Simulation summary

| formula | system | functional | remark | radial distance R of the 4 nearest Ga atoms from W [Å] | radial distance R of the 6 nearest As atoms from W [Å] |
|---|---|---|---|---|---|
| gallium arsenide | interstitial W atom, charge state q = 0 | DFT (PBEsol) | from a small supercell, whose images affect the defect strongly | 2.58 | 2.84 |